Simulation summary

the transition state for diffusion of H into the stepped Ir(211) surface (the most weakly bound atom of an adsorbed layer of 9.6 H atoms/nm² (7 per cell), with the others left on the surface, between its most stable site on the surface and that up to 2.15 Å deep) was studied in rev-vdW-DF2, where its maximum displacement of a substrate atom due to all H atoms in the supercell equals 0.15 Å and its total strain energy of the substrate in the simulation cell, arising from all its H atoms equals 0.46 eV.